First-principles data

Formula, Space group, Theory, Remark, Result, measured
SrNiSi₂, "Cmcm, no. 63", PBEsol, -, volume 17.8 Å³ per atom, -
Mg₂ZnBN₃, "P6₃/mmc, no. 194", LDA, doubtful: it includes the strain energy of another functional's geometry, formation energy -0.92 eV per atom, -
Rh₂CuAl₃, "P4/mmm, no. 123", PBEsol, -, density of states within about 0.2 eV of the Fermi level 0.239 states/eV per atom; shear modulus (Hill average) 91.97 GPa; Young's modulus (Hill average) 235.8 GPa; elastic constant C11 286.7 GPa; elastic constant C12 130.4 GPa; elastic constant C13 136.6 GPa, -
Ni₂P, "P4₂/mnm, no. 136", PBEsol, -, formation energy -0.12 eV per atom, "Ni2P (P-62m): formation enthalpy -44 kcal/mol, or -0.636 eV/atom (298 K)"
MnFeCo₂₀Cu₂, "Amm2, no. 38", HSE06, -, calculated band gap 0.00 eV, -
SrCu₆F₈, "R3̄, no. 148", PBEsol, -, calculated smallest direct gap 0.408 eV, -
Hf5Mo4, P-3m1, PBEsol, without LO-TO splitting, highest zone-center phonon 211 cm⁻¹, -
ZrSnSe₂S₂, "P4̄, no. 81", PBEsol, -, hole mass (harmonic mean over directions) 1.027 m_e, -